Crystal & Symmetry & System & experiment & Theory & Remark & Surface formation energy [J/m^2] \\
\hline
(001)-oriented bcc iron surface & Im$\bar{3}$m & slab thickness = 4.2 Å & Fe (bcc, Im-3m): mean surface energy 2.1 J/m² & PBE & - & 2.48 \\
(010)-oriented Sn$_{2}$Ge$_{4}$Se$_{3}$Te$_{3}$ surface & Cm & slab thickness = 18.8 Å & - & SevenNet-l3i5 (machine-learned potential) & - & 0.26 \\
(11$\bar{2}$0)-oriented InGaPAs surface & R3m & slab thickness = 10.3 Å & - & MACE-MPA-0 (machine-learned potential) & - & 0.50 \\
(100)-oriented Ti$_{3}$Pt$_{3}$Ge$_{2}$Si surface & I$\bar{4}$m2 & slab thickness = 8.4 Å & - & PET-OMat-S+D3(BJ) (machine-learned potential) & - & 2.47 \\
(11$\bar{2}$0)-oriented ordered Mg$_{0.25}$Zn$_{0.75}$O surface & R3m & slab thickness = 8.1 Å & - & LDA & doubtful: it includes the strain energy of another functional's geometry & 1.30 \\
TiO2-II & Pbcn & (001) surface, 9.8 Å film & TiO2 (rutile, P42/mnm): mean surface energy 2.2 J/m² (calorimetry) & revPBE & doubtful: it includes the strain energy of another functional's geometry & 0.75 \\
(110)-oriented TiCoCuAl surface & Pmm2 & slab thickness = 6.5 Å & - & EAM (force field) & - & 1.37 \\
(001)-oriented rock-salt hafnium carbide surface & - & slab thickness = 16.1 Å & HfC (phase not stated): mean surface energy 2.13 J/m² (1723 K, multiphase equilibrium) & LDA & doubtful: it includes the strain energy of another functional's geometry & 2.13 \\